First-principles data

At the r2SCAN+SOC level, Ag1 Be1 Cu1 Ge1 S4 (I-4, #82) (remark: doubtful) shows a me* of 0.25 m_0.